First-principles data

amorphous InGaZnO4 (cooled at 3 K/ps), Ga atom (bonded to 4 O; 2.69 Å from the defect) at interstitial H (charge -1; as a hydroxyl; nearest metals Ga at 2.4 Å, In at 2.7 Å, Ga at 2.7 Å, In at 2.9 Å and Ga at 3.2 Å) / r2SCAN (remark: not checked against measurements; a learned potential made the glass; it may ionize in a larger cell; metals trap two of the electrons, and in HSE06 such forms are almost never as stable as charge +1; without the cell's charged background, about 0.2 eV higher per unit of positive charge; with the core hole its sign may differ) / ΔE_B(Ga 1s, initial state) with respect to the pristine-film Ga average: 0.10 eV / defect-induced initial-state shift in the Ga 1s binding energy of the same atom: 0.07 eV
amorphous Ga2O3 (a-Ga2O3), Ga atom (bonded to 4 O; 2.38 Å from the defect) at an O vacancy holding one H (charge -1; as H on metal; the missing O was bonded to 4 Ga; nearest metals Ga at 1.2 Å, Ga at 1.5 Å, Ga at 3.2 Å, Ga at 3.4 Å and Ga at 3.4 Å) / r2SCAN (remark: not checked against measurements; a learned potential made the glass; metals trap two of the electrons, and in HSE06 such forms are almost never as stable as charge +1; without the cell's charged background, about 0.2 eV higher per unit of positive charge; with the core hole its sign may differ) / ΔE_B(Ga 1s, initial state) with respect to the pristine-film Ga average: -0.01 eV / defect-induced initial-state shift in the Ga 1s binding energy of the same atom: -0.04 eV
amorphous In-Ga-Zn oxide (In:Ga:Zn = 2:2:1), Ga atom (bonded to 6 O; 3.16 Å from the defect) at interstitial H (charge +1; as a hydroxyl; nearest metals Ga at 2.4 Å, Zn at 2.6 Å, In at 2.7 Å, Ga at 2.8 Å and In at 2.9 Å) / r2SCAN (remark: not checked against measurements; a learned potential made the glass; without the cell's charged background, about 0.2 eV higher per unit of positive charge; with the core hole its sign may differ) / ΔE_B(Ga 1s, initial state) with respect to the pristine-film Ga average: -0.26 eV / defect-induced initial-state shift in the Ga 1s binding energy of the same atom: 0.09 eV
amorphous In-Ga-Zn oxide (In:Ga:Zn = 3:2:1), Ga atom (bonded to 4 O; 2.78 Å from the defect) at interstitial H (charge -1; as a hydroxyl; nearest metals Ga at 2.4 Å, Zn at 2.6 Å, In at 2.7 Å, Ga at 2.8 Å and In at 2.9 Å) / r2SCAN (remark: not checked against measurements; a learned potential made the glass; it may ionize in a larger cell; metals trap two of the electrons, and in HSE06 such forms are almost never as stable as charge +1; without the cell's charged background, about 0.2 eV higher per unit of positive charge; with the core hole its sign may differ) / ΔE_B(Ga 1s, initial state) with respect to the pristine-film Ga average: -0.23 eV / defect-induced initial-state shift in the Ga 1s binding energy of the same atom: 0.28 eV